Computed values

We ran r2SCAN+rVV10 on wurtzite-type GaN with scandium substituted on 8.33% of the cation sites ((0001) film at -2% biaxial strain, one quasi-random Ga44Sc4N48 cell) and found that its average Bader charge of Ga is 1.67 e, its average Bader charge of Sc is 1.89 e and its average Bader charge of N is -1.68 e.

When tetragonal (P42/nmc) Hf0.5Zr0.5O2 with Ga on 6.25% of the cation sites and compensating vacancies on 1.56% of the O sites (clamped to the polar phase's (111) plane at -2% biaxial strain, in its own lowest orientation, one quasi-random Hf15Zr15Ga2O63 cell) is calculated with r2SCAN+rVV10 (remark: the tetragonal cell is distorted, and is tetragonal only on average), the average Bader charge of Ga is 2.01 e, the average Bader charge of Hf is 2.73 e, the average Bader charge of Zr is 2.69 e and the average Bader charge of O is -1.35 e.